BeGeAsP in Cc | r²SCAN | ΔHf: -0.3 eV/atom
Ag2GaAlS4 in I-4, No. 82 | HSE06 | ΔHf: -0.8 eV/atom
beta-SeO2 in Pmc21 | r2SCAN+rVV10 | ΔHf: -0.8 eV/atom [lab value: SeO2 (P42/mbc): formation enthalpy -230 kJ/mol (298 K)]
Li2BeI4 in I-42m, No. 121 | r2SCAN+rVV10 | ΔHf: -1.0 eV/atom
KMgAs in P4/nmm | r²SCAN | ΔHf: -0.9 eV/atom
TiRe3 in P6_3/mmc, No. 194 | r²SCAN | ΔHf: 0.0 eV/atom
Ba3Pd7C2 in R-3m, No. 166 | r²SCAN | ΔHf: -0.2 eV/atom
Ti5TaCo4 in P4/mmm | r²SCAN | ΔHf: -0.3 eV/atom
Er2Ni2Al in Immm, No. 71 | r²SCAN | ΔHf: -0.6 eV/atom
silver gallium telluride in I-42d, No. 122 | HSEsol | ΔHf: -0.4 eV/atom [lab value: formation enthalpy -0.3633 eV/atom]
NaBaBO3 in C2/m, No. 12 | r2SCAN+rVV10 | ΔHf: -2.8 eV/atom
Cs3Ca2I2Br5 in I4/mmm | r²SCAN | ΔHf: -2.1 eV/atom